Simulation summary

DFT-PBEsol predicts that NaMg2AlS4 [I-42m] has a GH of 13.97 GPa, a Hill-averaged Young's modulus of 38.00 GPa, a C11 of 82.13 GPa, a C12 of 41.53 GPa and a C13 of 44.98 GPa.